DD-PBE0 on HSE06 geometries run on bixbyite In2O3 (Ia-3), Au_{In}, charge +1, spin 1/2, on the In site with 6 O at a mean 2.18 Å, about Ci symmetry, nucleus: In with 6 O at 2.11 to 2.23 Å, 3.84 Å from the atom with the most spin, mean of 2 alike (remark: this charge is never the stable one) finished: quadrupole coupling eQVzz/h of ¹¹⁵In = -139 MHz, net spin on the atom (in its Voronoi cell) = 0.000 electrons